Simulation summary

tetragonal Ba₂FeNbO₆ [P4/mmm, #123], substitutional lead impurity at the barium site (Pb_Ba), 1 in 6 by HSE03 (remark: not the ground state) => total magnetic moment per cell 14.99 μB, largest local magnetic moment (spin contribution) 4.028 μB
cubic RbKRhF₆ [F4̄3m, #216], neutral rubidium vacancy (V_Rb), 36-atom cell by DFT (PBEsol) => total magnetic moment per cell 4.999 μB, largest local magnetic moment (spin contribution) 0.818 μB
orthorhombic HfSn₃O₈ [Pmmm, #47], substitutional phosphorus impurity at the oxygen site (P_O) (site 3 of 4), 1 in 16 by revPBE => total magnetic moment per cell 1 μB, largest local magnetic moment (spin contribution) 0.540 μB
tetragonal YTaO₄ [I4̄m2, #119], neutral oxygen vacancy (V_O) (next to 2 Ta), 30-atom cell by DFT (r2SCAN) => total magnetic moment per cell 0.000 μB, largest local magnetic moment (spin contribution) 0.000 μB
trigonal In₅AlP₆ [P3m1, #156], neutral phosphorus vacancy (V_P) (site 1 of 6), 36-atom cell by DFT (PBE) (remark: doubtful) => total magnetic moment per cell 0.333 μB, largest local magnetic moment (spin contribution) 0.035 μB
monoclinic ordered Zr₀.₂₅Ti₀.₇₅O₂ [P2, #3], substitutional phosphorus impurity at the oxygen site (P_O) (site 3 of 4), 1 in 16 by DFT (PBEsol) => total magnetic moment per cell 0.965 μB, largest local magnetic moment (spin contribution) 0.170 μB
rhombohedral YScAl₂N₄ [R3̄m, #166], substitutional carbon impurity at the nitrogen site (C_N) (next to 3 Al and 3 Y), 1 in 16 by DFT (PBEsol) (remark: doubtful) => total magnetic moment per cell 0.438 μB, largest local magnetic moment (spin contribution) 0.110 μB
trigonal Al₃P₂As [P3m1, #156], neutral aluminum vacancy (V_Al) (next to 4 P), 24-atom cell by DFT (r2SCAN) (remark: doubtful: the moment doesn't fit the electron count, so bands are partly filled on this k-mesh) => total magnetic moment per cell 1.222 μB, largest local magnetic moment (spin contribution) 0.326 μB